compound & case & theory & remark & ΔE relative to wurtzite [meV per formula unit] \\
\hline
ZB Ga$_{0.75}$Sc$_{0.25}$N containing 4.17% gadolinium (cation basis) & zero pressure, one Ga$_{34}$Sc$_{12}$Gd$_{2}$N$_{48}$ SQS & PBEsol & not checked against measurements & 58.0 \\
ZB Al$_{0.75}$Sc$_{0.25}$N containing 12.5% boron (cation basis) & zero pressure, one Al$_{30}$Sc$_{12}$B$_{6}$N$_{48}$ SQS & r2SCAN & not checked against measurements & 82.9 \\
layered hexagonal (held flat) AlN with Zn on 33.3% of the cation sites and V on 16.7% of the cation sites & stress-free, one quasi-random Al24Zn16V8N48 cell & r2SCAN+rVV10 & not checked against measurements & 178.4 \\
layered hexagonal (held flat) AlN with Ca on 16.7% of the cation sites and Ta on 8.33% of the cation sites & stress-free, one quasi-random Al36Ca8Ta4N48 cell & r2SCAN & not checked against measurements & 215.0 \\
co-substituted layered hexagonal Al$_{0.67}$Sc$_{0.33}$N (no buckling allowed) with Be at a cation fraction of 4.17% and O at an anion fraction of 4.17% & zero pressure, one Al$_{30}$Sc$_{16}$Be$_{2}$N$_{46}$O$_{2}$ SQS & r2SCAN+rVV10 & not checked against measurements & 89.1 \\
zinc blende Al0.75Sc0.25N with Ga on 16.7% of the cation sites & stress-free, one quasi-random Al28Sc12Ga8N48 cell & HSE06 on r2SCAN+rVV10 geometries & not checked against measurements & 93.9 \\
zinc blende AlN with B on 25% of the cation sites & stress-free, one quasi-random Al36B12N48 cell & LDA & not checked against measurements & 40.4 \\
AlN constrained to the flat-layered hexagonal structure and containing 6.25% Zn on a cation basis plus compensating V_N on 2.08% of the N sublattice & zero pressure, one Al$_{45}$Zn$_{3}$N$_{47}$ SQS & HSE06 on r2SCAN+rVV10 geometries & not checked against measurements & 186.9 \\
ZB AlN containing 8.33% chromium (cation basis) & zero pressure, one Al$_{44}$Cr$_{4}$N$_{48}$ SQS & r2SCAN & not checked against measurements & 34.9 \\
NaCl-type GaN with Y substituting 41.7% of the cations & zero pressure, one Ga$_{28}$Y$_{20}$N$_{48}$ SQS & r2SCAN+rVV10 & this method missed its lab check & 289.2 \\
zinc blende ZnO doped with Sc on 4.17% of cation sites, charge-compensated by cation vacancies on 2.08% of cation sites & zero pressure, one Zn$_{45}$Sc$_{2}$O$_{48}$ SQS & LDA & not checked against measurements & 15.8 \\
NaCl-type GaN with Y substituting 50% of the cations & zero pressure, one Ga$_{24}$Y$_{24}$N$_{48}$ SQS & HSE06 on r2SCAN+rVV10 geometries & the same calculation in r2SCAN+rVV10 missed its lab check & 279.4 \\
rock salt-type AlN:Zn,Hf (16.7% Zn, 16.7% Hf, relative to all cations) & zero pressure, one Al$_{32}$Zn$_{8}$Hf$_{8}$N$_{48}$ SQS & r2SCAN & the same calculation in r2SCAN+rVV10 missed its lab check & 293.8 \\
ZB AlN containing 12.5% scandium (cation basis) & zero pressure, one Al$_{42}$Sc$_{6}$N$_{48}$ SQS & LDA & not checked against measurements & 64.6 \\
ZB GaN containing 20.8% boron (cation basis) & zero pressure, one Ga$_{38}$B$_{10}$N$_{48}$ SQS & HSE06 on r2SCAN+rVV10 geometries & not checked against measurements & 34.5 \\
zinc blende AlN with Dy on 33.3% of the cation sites & stress-free, one quasi-random Al32Dy16N48 cell & PBEsol & not checked against measurements & 88.6 \\
layered hexagonal Ga$_{0.75}$Sc$_{0.25}$N doped with 2.08 cat% Lu, held flat & zero pressure, one Ga$_{35}$Sc$_{12}$LuN$_{48}$ SQS & HSE06 on r2SCAN+rVV10 geometries & not checked against measurements & 264.6 \\
rock salt ZnO with Mg on 50% of the cation sites & stress-free, one quasi-random Zn24Mg24O48 cell & HSE06 on r2SCAN+rVV10 geometries & the same calculation in r2SCAN+rVV10 missed its lab check & 40.6 \\
rock salt AlN with Cr on 50% of the cation sites & stress-free, one quasi-random Al24Cr24N48 cell & r2SCAN+rVV10 & this method missed its lab check; an electronic state is unsure; a structure has almost no gap, so the k-mesh may be too coarse; sensitive to the k-mesh or electronic state & -250.0 \\
(Zn, Ti) co-doped layered hexagonal AlN with 4.17% Zn and 4.17% Ti on the cation sites, layers held flat & zero pressure, one Al$_{44}$Zn$_{2}$Ti$_{2}$N$_{48}$ SQS & PBEsol & not checked against measurements & 167.1 \\
NaCl-type AlN with Y substituting 25% of the cations & zero pressure, one Al$_{36}$Y$_{12}$N$_{48}$ SQS & r2SCAN & the same calculation in r2SCAN+rVV10 missed its lab check & 381.5 \\
zinc blende AlN doped with Hf on 6.25% of cation sites, charge-compensated by cation vacancies on 2.08% of cation sites & zero pressure, one Al$_{44}$Hf$_{3}$N$_{48}$ SQS & r2SCAN+rVV10 & not checked against measurements & 62.9 \\
ZB AlN containing 50% scandium (cation basis) & zero pressure, one Al$_{24}$Sc$_{24}$N$_{48}$ SQS & r2SCAN & not checked against measurements & 54.0 \\
ZB AlN containing 25% chromium (cation basis) & zero pressure, one Al$_{36}$Cr$_{12}$N$_{48}$ SQS & HSE06 on r2SCAN+rVV10 geometries & not checked against measurements; a structure has almost no gap, so the k-mesh may be too coarse; an electronic state is unsure & 41.6 \\